{"compound": "encounter complex in the gas-phase protolytic reaction of MoO2Br2 with CH3CH2OH yielding MoO2(CH3CH2O)Br and HBr", "system": "multiplicity = 1", "method": "PW6B95-D3(BJ)//ωB97X-D3(BJ)", "remark": "not checked against measurements", "H − H(separated reactants) at 298 K [kJ mol⁻¹]": -43.8}
{"compound": "gaseous CF3OCHF2", "system": "name: difluoromethyl trifluoromethyl ether", "method": "binary-encounter-Bethe (BEB) theory on G0W0 levels//ωB97X-D3(BJ)", "remark": "not checked against measurements", "total electron impact ionisation cross-section at 200 eV [Å²]": 9.52, "total electron impact ionisation cross-section at 500 eV [Å²]": 6.37, "total electron impact ionisation cross-section at 1000 eV [Å²]": 4.08}